transition-state theory on HSE06-D3(BJ)//r2SCAN+rVV10 gives tricarbonyl(2,3-dimethylbutadiene)ruthenium adsorbed on a full inhibitor layer of bis(dimethylamino)dimethylsilane (bound by SiMe2(NMe2)2 + H* → SiC4H12N* + C2H7N; 0.7 per nm²) on model SiOCH: methylated a-SiO2, 2.8 Si-CH3 nm⁻², 1.4 OH nm⁻² (1.45 nm² cell, gas at 10 Pa) (remark: not checked against measurements; one patch of a glass that a learned potential made; the slab may have a lower form; with estimated vibrations) a log10 of the equilibrium fractional coverage by the intact molecule, ignoring reactions (250 °C) of -9.0.